Formula & Symmetry & Case & Theory & Remark & Result \\
\hline
CaHOF & R3m & under biaxial strain of -0.8% in the (0001) plane & HSE06 & - & volume 13.7 A^3/atom \\
Be$_{2}$CuAlTe$_{4}$ & I$\bar{4}$2m & - & HISS & without LO-TO splitting & highest Γ-point phonon frequency 485 cm⁻¹ \\